Computed values

PBEsol gives the Σ5 (310)[001] symmetric tilt coincidence-site-lattice boundary in CsCl-type IrAl with Ta occupying the Ir site (solute coverage of one atom per 0.85 nm²) (remark: not checked against measurements) a minimum segregation energy over all sites, relative to a substitutional site in bulk IrAl (negative if bound) of -1.96 eV.

r2SCAN predicts that W substitution for Ir at the coincidence-lattice interface between IrAl(110) and O-terminated α-quartz SiO2(0001) (on the highest-compression Ir site, 1 solute per 1.27 nm², 10:6 surface-cell ratio, 0° in-plane rotation, SiO2 under 1.4% and -0.6% strain) (remark: not checked against measurements; an idealized interface, with no sites tried inside the SiO2; the partner has distorted; the host has moments that may be an artifact) has a segregation energy relative to a substitutional site in bulk IrAl (negative = favorable segregation) of 0.33 eV.